| Crystal | Space group | Theory | Result | experiment |
|---|---|---|---|---|
| triclinic GdNb2O6 | P-1, No. 2 | r²SCAN | shear modulus 55.7 GPa; Young's modulus 145 GPa; Poisson ratio 0.31; density 5.87 g/cm³; hydrostatic bulk modulus 123 GPa; universal anisotropy index 0.92 | - |
| monoclinic Sr8AgGa2 | Cm, No. 8 | r²SCAN | nearest neighbours (Sr–Ga) 3.22 Å; nearest neighbours (Sr–Ag) 3.35 Å | - |
| rock-salt europium(II) sulfide | - | r2SCAN+rVV10 | bulk over shear modulus 1.34; longitudinal sound speed 4.31 km/s; transverse sound speed 2.63 km/s; mean sound speed 2.91 km/s; Debye temperature 297 K; minimum lattice thermal conductivity 0.63 W/(m K) | Debye temperature 280 K (cubic) |
| orthorhombic Rb3Fe2Se4 | Pnma, No. 62 | r2SCAN+rVV10 shifted to the HSE06 gap | calculated onset above band gap 0.12 eV; onset of direct absorption at 10 per μm 2.67 eV; direct absorption at 589 nm 0.00 per μm; efficiency of an ideal solar cell 0.5 μm thick by direct absorption 11.7 % | - |
| cubic Sc4RhAl12 | Im-3m, No. 229 | r²SCAN | unscreened plasma energy of free electrons 3.37 eV; lowest plasmon 15.70 eV; sunlight absorbed by an opaque piece 40 %; daylight through a 10 nm film 17 %; mean interband ε2 from 800 to 2500 nm 44 | - |
| monoclinic La3CoSi3 | C2/m, No. 12 | r²SCAN | elastic constant (C46) 6.0 GPa | - |
| orthorhombic MgIrCuZn | Pmmm, No. 47 | r²SCAN | absorption of a small sphere in water (400 to 700 nm) 18 μm²/μm³; absorption of a small sphere in water (700 to 1350 nm) 5.5 μm²/μm³ | - |
| triclinic Ag3(AsO4)2 | P1, No. 1 | HSE06 | calculated band gap 1.69 eV | - |